MFM capacitor at V = 0 (film: Pca21 HfO2 (001), both electrodes: Mo (110)), 8 cation planes thick, bcc Mo strained to fit the film, abrupt single-domain model, polarization counted from cubic fluorite, with 1/2 O added for each outermost cation at its top interface, polarized away from the top interface, at the interface that the polarization points away from by r2SCAN+rVV10 (remark: not checked against measurements) -> area-normalised count of contacts from film oxygen to electrode molybdenum 29.3 per nm², minimum d(O–Mo) across the interface (film O, electrode Mo) 2.05 Å, interatomic distance averaged over O(film)···Mo(electrode) contacts 2.18 Å, area-normalised count of contacts from film hafnium to electrode molybdenum 22.9 per nm², minimum d(Hf–Mo) across the interface (film Hf, electrode Mo) 3.04 Å, interatomic distance averaged over Hf(film)···Mo(electrode) contacts 3.52 Å